{"formula": "vacant O site near the interface of (001)-oriented monoclinic HfO2 on amorphous SiO2", "case": "a-SiO2 side, 0.6 Å from interface 2, local coordination 1 Hf + 1 Si", "xc": "HISS", "remark": "one site in one model; one charge is only metastable; the same calculation in HSE06 missed its lab check", "transition level above valence band of monoclinic HfO2 (-1/-2) [eV]": 6.62}